DFT results

rhombohedral BaPt₂In [R3̄m], (112̄0) facet, thickness t = 4.6 Å
functional: AM05
WF: 3.37 eV

orthorhombic Au₅Cu₆Zn [Immm], (001) facet, thickness t = 11.8 Å
functional: PBEsol
WF: 4.93 eV

tetragonal La₂Y₂Ge₂O [I4/mmm], (100) facet, thickness t = 11.3 Å
functional: r2SCAN+D3(BJ)-ATM
WF: 2.97 eV

Ta6Mo [R-3], (10-10) surface, 10.5 Å film
functional: HISS
WF: 4.45 eV

La3Bi2Se [P-3m1], (10-10) surface, 15.7 Å film
functional: r2SCAN
WF: 2.98 eV

hexagonal MgCuSb [P6₃mc], (101̄0) facet, thickness t = 3.7 Å
functional: PBEsol
WF: 4.38 eV

orthorhombic Ca₆AgGa₅ [Cmmm], (010) facet, thickness t = 23.0 Å
functional: HSEsol
WF: 3.35 eV

SrPd₂Sb₂, thin (100)-oriented layer, thickness ~14 Å, Ni replacing the outermost Pd atoms
functional: HISS
WF: 4.15 eV

rhombohedral RuIrNi₂Al₄ [R3̄m], (112̄0) facet, thickness t = 10.4 Å
functional: HSE06
WF: 4.97 eV

trigonal Pt₂AgTe₃ [P3̄m1], (0001) facet, thickness t = 15.5 Å
functional: PBEsol
WF: 4.64 eV

monoclinic Bi₃PS₃ [P2₁/m], (010) facet, thickness t = 6.1 Å
functional: PBEsol+D3(BJ)
WF: 4.68 eV

Mg2HfPt3 [P-3m1], (10-10) surface, 11.8 Å film
functional: r2SCAN+D3(BJ)-ATM
WF: 3.79 eV

orthorhombic BaCa₂Sn [Cmcm], (001) facet, thickness t = 9.0 Å
functional: r2SCAN
WF: 2.41 eV

In8GaBi2 [Immm], (001) surface, 8.1 Å film
functional: PBEsol
WF: 4.15 eV

Ta4FeZn [P4/mcc], (101) surface, 7.8 Å film
functional: LDA
WF: 4.05 eV

CaNiPN [P4/nmm], (100) surface, 5.4 Å film
functional: LDA
WF: 3.45 eV